When a Ga atom (neighbours O at 1.82, 1.84 and 1.88 Å; H at 1.59 Å; nearest metal Ga at 2.87 Å; 1.59 Å from the defect) at an O vacancy holding two H (charge +2; as one H on metal and a hydroxyl; the missing O was bonded to 3 Ga; nearest metals Ga at 1.8 Å, Ga at 2.1 Å, Ga at 2.1 Å, Ga at 3.1 Å and Ga at 3.6 Å) in a-InGaO (In:Ga = 1:5) is calculated with LAK on r2SCAN geometries (remark: such values missed their lab check; a learned potential made the glass), the ⁷¹Ga C_Q is 17.5 MHz and the asymmetry parameter of the nuclear quadrupole interaction is 0.59.
We ran r2SCAN with semicore states on a Ga atom (bonded to 5 O at 1.87 to 2.01 Å) in amorphous multicomponent oxide with In, Ga and Zn cations in a mole ratio of 2:3:1 (no defects, quench #3) (remark: such values missed their lab check; a learned potential made the glass) and found that its ⁷¹Ga C_Q is -8.0 MHz.
We ran DFT (r2SCAN) on a Ga atom (bonded to 6 O; 3.33 Å from the defect) at interstitial H (charge +1; as a hydroxyl; nearest metals Ga at 2.4 Å, In at 2.6 Å, In at 2.6 Å, In at 2.7 Å and In at 2.9 Å) in a-InGaO (In:Ga = 1:1) (remark: such values missed their lab check; a learned potential made the glass) and found that its ⁷¹Ga C_Q is 18.9 MHz and its asymmetry parameter of the nuclear quadrupole interaction is 0.42.
We ran r2SCAN with semicore states on a Ga atom (bonded to 4 O at 1.83 to 1.88 Å) in a-InGaO (In:Ga = 1:2) (no defects, quench #7) (remark: such values missed their lab check; a learned potential made the glass) and found that its ⁷¹Ga C_Q is 25.1 MHz.